r2SCAN meta-GGA run on Sc2CoAu in P4/mmm finished: logarithmic derivative of the magnetic moment with respect to volume = 1.19, K = 109 GPa
r2SCAN meta-GGA run on Dy₂Fe₂Si₂C in C2/m (remark: 4f moments left out) finished: logarithmic derivative of the magnetic moment with respect to volume = 3.81, K = 108 GPa
r2SCAN meta-GGA run on Cu3FeSe4 in Pmn21 finished: logarithmic derivative of the magnetic moment with respect to volume = 0.69, K = 70.4 GPa
r2SCAN meta-GGA run on HfNb₂Fe₉ in R3̄m finished: logarithmic derivative of the magnetic moment with respect to volume = 1.13, K = 168 GPa
r2SCAN meta-GGA run on ScNbSi in I4/mmm finished: logarithmic derivative of the magnetic moment with respect to volume = 0.16, K = 120 GPa
r2SCAN meta-GGA run on Ba₂CaPd₉ in R3̄m finished: logarithmic derivative of the magnetic moment with respect to volume = 13.9, K = 97.2 GPa
r2SCAN meta-GGA run on Zr₄MnPd in P4/mcc finished: logarithmic derivative of the magnetic moment with respect to volume = 1.48, K = 108 GPa
r2SCAN meta-GGA run on Fe3Rh4Cu in R-3m finished: logarithmic derivative of the magnetic moment with respect to volume = 0.26, K = 216 GPa
r2SCAN meta-GGA run on VCo₄Ga₅ in P4/mmm finished: logarithmic derivative of the magnetic moment with respect to volume = 3.34, K = 156 GPa
r2SCAN meta-GGA run on NbFe4Ir in F-43m finished: logarithmic derivative of the magnetic moment with respect to volume = 1.06, K = 197 GPa
r2SCAN meta-GGA run on L12 Ni3Pd in Pm-3m finished: logarithmic derivative of the magnetic moment with respect to volume = 0.59, K = 204 GPa
r2SCAN meta-GGA run on Y₂TiFeSi₂ in P4̄m2 finished: logarithmic derivative of the magnetic moment with respect to volume = 0.90, K = 91.9 GPa